{"compound": "ordered Mg0.5Hg0.5I", "space_group": "R-3m", "method": "SevenNet-l3i5 (machine-learned potential)", "remark": "doubtful: it relaxed to a cell whose proportions differ from the given one's by over 8%", "heat of formation [eV atom⁻¹]": -0.84}
{"compound": "ordered In0.25Ga0.75As0.25P0.25Sb0.5", "space_group": "I212121", "method": "PET-OMat-S (machine-learned potential)", "heat of formation [eV atom⁻¹]": -0.19}
{"compound": "HfZr2S2Te4", "space_group": "Cm", "method": "rev-vdW-DF2", "heat of formation [eV atom⁻¹]": -1.14}
{"compound": "Hf4NbC2N3", "space_group": "Cm", "method": "DFT-r2SCAN", "heat of formation [eV atom⁻¹]": -1.52}